DFT results

BuOH adsorbed on Mo(110), with half a layer of O in threefold hollows (2×1), intact molecule, surface coverage 0.89 nm^-2 / vdW-DF2 / shortest bond from adsorbate O to surface Mo: 2.42 Å